Calculated properties

Q: What does r2SCAN+rVV10//rev-vdW-DF2 give for AlF(ads) → Al(ads) + F(ads) on NiAl(100) (Al termination) (remark: this method puts whole depositions too far uphill)?
A: The energy of reaction with all species adsorbed separately is -0.37 eV.

Task: estimate the rev-vdW-DF2 result for the reaction Ni(CH3CH(CH3)NCHCHNC(CH3)CH3)* → Ni* + CH3CH(CH3)NCHCHNC(CH3)CH3* on Ni/Si-terminated NiSi(010) (axes b < a < c) (remark: this method puts whole depositions too far uphill).
Answer: energy of reaction with all species adsorbed separately -0.11 eV